Calculated properties

With r2SCAN+rVV10 shifted to the HSE06 gap, we obtain for monoclinic PdGeTeS2 [C2/m, monoclinic] a refractive index at 589 nm (at 5° from a) of 3.13, a refractive index at 589 nm (along b) of 4.00 and a refractive index at 589 nm (nearly perpendicular to the ab plane) of 4.05.
With r2SCAN+rVV10 shifted to the HSE06 gap, we obtain for triclinic C11H16N2O3 [P-1, triclinic] a refractive index at 589 nm (at 43° from c) of 1.56, a refractive index at 589 nm (at 36° from b) of 1.72 and a refractive index at 589 nm (at 46° from a) of 1.73.
Calculations on monoclinic GaKI2 [Cm, monoclinic] with r2SCAN+rVV10 shifted to the HSE06 gap yield a refractive index at 589 nm (at 14° from c) of 2.34, a refractive index at 589 nm (at 10° from a) of 2.40 and a refractive index at 589 nm (along b) of 2.41.
Calculations on trigonal Ni2CsSe3 [P-3m1, trigonal] with r2SCAN+rVV10 shifted to the HSE06 gap yield a refractive index at 589 nm (across c) of 3.76 and a refractive index at 589 nm (along c) of 2.77.
Calculations on Bi2Ge2S5 [P-3m1] with r2SCAN+rVV10 shifted to the HSE06 gap yield a refractive index at 589 nm (across c) of 5.99 and a refractive index at 589 nm (along c) of 5.02.
With r2SCAN+U shifted to the HSE06 gap, we obtain for triclinic Co2Ti3VP6O24 [P1, triclinic] a refractive index at 589 nm (at 36° from b) of 0.93, a refractive index at 589 nm (at 54° from a) of 1.89 and a refractive index at 589 nm (at 57° from c) of 1.89.
With r2SCAN+U shifted to the HSE06 gap, we obtain for monoclinic Li4MnCr3P4O16 [Pm, monoclinic] a refractive index at 589 nm (at 17° from a) of 1.69, a refractive index at 589 nm (at 18° from c) of 1.70 and a refractive index at 589 nm (along b) of 1.70.
With r2SCAN+rVV10 shifted to the HSE06 gap, we obtain for K3La2AcTe6 [C2/m] a refractive index at 589 nm (perpendicular to the ab plane) of 2.51, a refractive index at 589 nm (along b) of 2.74 and a refractive index at 589 nm (along a) of 2.74.
Calculations on monoclinic strontium nitride [C2/m, monoclinic] with r2SCAN shifted to the HSE06 gap yield a refractive index at 589 nm (perpendicular to the ab plane) of 2.69, a refractive index at 589 nm (along b) of 2.75 and a refractive index at 589 nm (along a) of 2.85.
Calculations on NaSrInAs2 [C2/m] with r2SCAN+rVV10 shifted to the HSE06 gap yield a refractive index at 589 nm (perpendicular to the bc plane) of 3.25, a refractive index at 589 nm (along b) of 3.26 and a refractive index at 589 nm (along c) of 3.32.
Calculations on C2H6N8O3Pb [P21/c] with r2SCAN+rVV10 shifted to the HSE06 gap yield a refractive index at 589 nm (perpendicular to the bc plane) of 1.60, a refractive index at 589 nm (along b) of 1.88 and a refractive index at 589 nm (along c) of 1.96.
With r2SCAN shifted to the HSE06 gap, we obtain for Li2BeGeS4 [I-4] a refractive index at 589 nm (across c) of 2.26 and a refractive index at 589 nm (along c) of 2.28.